Calculated properties

crystal; system; functional; remark; result
clean wz-ZnO(10-10) surface; ordered monolayer of the amine C12H27N (R-NH2 → RNH2*, R = dodecyl), grafting density 3.98 molecules/nm², 2 per simulation cell; rev-vdW-DF2; not checked against measurements; "reaction energy per molecule (from the uncoated surface and the gas, negative if favourable) -2.25 eV; reaction energy per area (from the uncoated surface and the gas, negative if favourable) -8.9 eV/nm²"
bare Ni(111) surface; ordered monolayer of the thiol C11H22S (R-SH → RS* + ½ H2, R = undec-10-enyl), grafting density 3.85 molecules/nm², 1 per simulation cell; BEEF-vdW on rev-vdW-DF2 geometries; not checked against measurements; "reaction energy per molecule (from the uncoated surface and the gas, negative if favourable) -1.65 eV; work function of the uncoated surface 5.28 eV"
clean RuAl(110) surface; ordered monolayer of the alkyne C6H10 (R-C≡CH → RCC* + ½ H2, R = butyl), grafting density 5.32 molecules/nm², 2 per simulation cell; r2SCAN+rVV10 on rev-vdW-DF2 geometries; "not checked against measurements; r2SCAN+rVV10's magnetism here may be an artefact"; "reaction energy per molecule (from the uncoated surface and the gas, negative if favourable) -2.53 eV; work function of the uncoated surface 4.81 eV"
bare Re(0001) surface; ordered monolayer of the thiol C8H18S (R-SH → RS* + ½ H2, R = octyl), grafting density 5.08 molecules/nm², 1 per simulation cell; BEEF-vdW on rev-vdW-DF2 geometries; not checked against measurements; "reaction energy per molecule (from the uncoated surface and the gas, negative if favourable) -2.04 eV; work function of the uncoated surface 5.22 eV"
bare Al(111) surface; ordered monolayer of the alcohol C10H5F17O (R-OH → RO* + ½ H2, R = 1H,1H,2H,2H-perfluorodecyl), grafting density 2.42 molecules/nm², 1 per simulation cell; rev-vdW-DF2; "not checked against measurements; a thicker slab binds a little more weakly"; "reaction energy per molecule (from the uncoated surface and the gas, negative if favourable) -1.82 eV; reaction energy per area (from the uncoated surface and the gas, negative if favourable) -4.4 eV/nm²"
bare Pt(111) surface; ordered monolayer of the carboxylic acid C9H18O2 (R-COOH → RCOO* + ½ H2, R = octyl), grafting density 3.75 molecules/nm², 1 per simulation cell; BEEF-vdW on rev-vdW-DF2 geometries; not checked against measurements; "reaction energy per molecule (from the uncoated surface and the gas, negative if favourable) -0.38 eV; work function of the uncoated surface 5.92 eV"
clean rutile SnO2 (110) surface; ordered monolayer of the carboxylic acid C12H22O2 (R-COOH → RCOO* + H*, R = undec-10-enyl, H* on a surface anion), grafting density 3.11 molecules/nm², 2 per simulation cell; rev-vdW-DF2; "not checked against measurements; sensitive to the slab's thickness"; "reaction energy per molecule (from the uncoated surface and the gas, negative if favourable) -3.07 eV; reaction energy per area (from the uncoated surface and the gas, negative if favourable) -9.6 eV/nm²"
OH-terminated α-Al2O3(0001) with a bridging OH density of 15.3 nm⁻²; ordered monolayer of the aminosilane C10H12F5NSi (O-H* + R-SiMe2(NMe2) → O-SiMe2R* + HNMe2, R = pentafluorophenyl), grafting density 2.56 molecules/nm², 2 per simulation cell; optB88-vdW on rev-vdW-DF2 geometries; not checked against measurements; reaction energy per molecule (from the uncoated surface and the gas, negative if favourable) -0.50 eV
bare tetragonal SrTiO3(001), SrO-ended; ordered monolayer of the alcohol C12H26O (R-OH → RO* + H*, R = dodecyl, H* on a surface anion), grafting density 3.3 molecules/nm², 1 per simulation cell; optB88-vdW on rev-vdW-DF2 geometries; not checked against measurements; reaction energy per molecule (from the uncoated surface and the gas, negative if favourable) -2.67 eV
bare Ru(0001) surface; ordered monolayer of the carboxylic acid C7H5F9O2 (R-COOH → RCOO* + ½ H2, R = 1H,1H,2H,2H-perfluorohexyl), grafting density 2.65 molecules/nm², 1 per simulation cell; optB88-vdW on rev-vdW-DF2 geometries; not checked against measurements; reaction energy per molecule (from the uncoated surface and the gas, negative if favourable) -1.99 eV
clean AlN(10-10) surface; ordered monolayer of the carboxylic acid C7H6O2 (R-COOH → RCOO* + H*, R = phenyl, H* on a surface anion), grafting density 4.32 molecules/nm², 2 per simulation cell; optB88-vdW on rev-vdW-DF2 geometries; not checked against measurements; reaction energy per molecule (from the uncoated surface and the gas, negative if favourable) -4.58 eV
clean TiN(100) surface; ordered monolayer of the thiol C12H23F3S (R-SH → RS* + ½ H2, R = 12,12,12-trifluorododecyl), grafting density 3.74 molecules/nm², 1 per simulation cell; optB88-vdW on rev-vdW-DF2 geometries; not checked against measurements; reaction energy per molecule (from the uncoated surface and the gas, negative if favourable) -2.59 eV
hydroxylated (-111) surface of monoclinic HfO2, with 2.3 terminal and 2.3 bridging OH per square nanometre; ordered monolayer of the aminosilane C12H29NSi (O-H* + R-SiMe2(NMe2) → O-SiMe2R* + HNMe2, R = octyl), grafting density 2.29 molecules/nm², 1 per simulation cell; BEEF-vdW on rev-vdW-DF2 geometries; not checked against measurements; reaction energy per molecule (from the uncoated surface and the gas, negative if favourable) -1.40 eV
bare Ag(111); ordered monolayer of the phosphonic acid C12H27O3P (R-PO(OH)2 → RPO3* + H2, R = dodecyl), 3.47 molecules per nm², 1 per cell; rev-vdW-DF2; not checked against measurements; "reaction energy per molecule (from the uncoated surface and the gas, negative if favourable) -0.79 eV; reaction energy per area (from the uncoated surface and the gas, negative if favourable) -2.7 eV/nm²; work function of the uncoated surface 4.76 eV"
bare MgO(100); ordered monolayer of the alcohol C10H5F17O (R-OH → RO* + H*, R = 1H,1H,2H,2H-perfluorodecyl, H* on a surface anion), 3.79 molecules per nm², 2 per cell; rev-vdW-DF2; "not checked against measurements; protons moved, so the layer isn't quite the equation's product"; "reaction energy per molecule (from the uncoated surface and the gas, negative if favourable) -1.40 eV; reaction energy per area (from the uncoated surface and the gas, negative if favourable) -5.3 eV/nm²"
bare Rh(111); ordered monolayer of the phosphonic acid C7H9O3P (R-PO(OH)2 → RPO3H* + ½ H2, R = benzyl), 4.6 molecules per nm², 2 per cell; BEEF-vdW on rev-vdW-DF2 geometries; not checked against measurements; "reaction energy per molecule (from the uncoated surface and the gas, negative if favourable) -0.86 eV; work function of the uncoated surface 5.36 eV"